First-principles data

compound, space group, system, theory, volume per atom [Å³/atom]
CdAg2GeTe3S, No. 1, P1 order with 67% unlike pairs, PET-OMat-S (machine-learned potential), 30.6
In2AuNi2Pd, No. 65, -, DFT-PBEsol, 17.4